According to r2SCAN + spin-orbit coupling, orthorhombic MgHg₂S₃ (space group No. 36) (remark: The undoped crystal's own electrons and holes change the coefficient by 10 μV/K or more up to 10¹⁸ per cm³ at 900 K, and the second set's often at heavier doping and lower temperature too. Those values hang on the gap, and on giving electrons and holes the same relaxation time. r2SCAN usually makes a gap too narrow. HSE06 gives these bands a gap of 1.74 eV) has a σaa/τ at zero doping and T = 600 K of 7e-05 ×10¹⁸ per Ω m s, a σaa/τ at zero doping and T = 900 K of 0.0055 ×10¹⁸ per Ω m s, a σb/τ (undoped, 600 K) of 7.1e-05 ×10¹⁸ per Ω m s, a σb/τ (undoped, 900 K) of 0.0056 ×10¹⁸ per Ω m s, an undoped electrical conductivity over relaxation time along the c axis at 600 K of 7.3e-05 ×10¹⁸ per Ω m s and an undoped electrical conductivity over relaxation time along the c axis at 900 K of 0.0059 ×10¹⁸ per Ω m s.
At the r2SCAN + spin-orbit coupling level, Ca5Sb3F (space group I4/mcm) (remark: The undoped crystal's own electrons and holes change the coefficient by 10 μV/K or more up to 10¹⁹ per cm³ at 900 K, and the second set's often at heavier doping and lower temperature too. Those values hang on the gap, and on giving electrons and holes the same relaxation time. r2SCAN usually makes a gap too narrow. HSE06 gives these bands a gap of 0.81 eV) shows a 600 K conductivity-to-relaxation-time ratio (undoped) of 0.011 ×10¹⁸ per Ω m s and a 900 K conductivity-to-relaxation-time ratio (undoped) of 0.16 ×10¹⁸ per Ω m s.
At the r2SCAN + spin-orbit coupling level, hexagonal NaHg₂O₂I (space group No. 180) shows a 900 K conductivity-to-relaxation-time ratio (undoped) of 0.00031 ×10¹⁸ per Ω m s.
According to r2SCAN + spin-orbit coupling, monoclinic LiSbS₂ (space group No. 15) (remark: The undoped crystal's own electrons and holes change the coefficient by 10 μV/K or more up to 10¹⁸ per cm³ at 600 K and up to 10¹⁹ at 900 K, and the second set's often at heavier doping and lower temperature too. Those values hang on the gap, and on giving electrons and holes the same relaxation time. r2SCAN usually makes a gap too narrow. HSE06 gives these bands a gap of 0.92 eV) has an intrinsic electrical conductivity in the most conductive direction divided by the relaxation time at 300 K of 4.9e-05 ×10¹⁸ per Ω m s, an intrinsic electrical conductivity in the most conductive direction divided by the relaxation time at 600 K of 0.038 ×10¹⁸ per Ω m s, an intrinsic electrical conductivity in the most conductive direction divided by the relaxation time at 900 K of 0.44 ×10¹⁸ per Ω m s, a second-largest eigenvalue of the σ/τ tensor at zero doping and 300 K of 3.1e-05 ×10¹⁸ per Ω m s, a second-largest eigenvalue of the σ/τ tensor at zero doping and 600 K of 0.027 ×10¹⁸ per Ω m s and a second-largest eigenvalue of the σ/τ tensor at zero doping and 900 K of 0.33 ×10¹⁸ per Ω m s.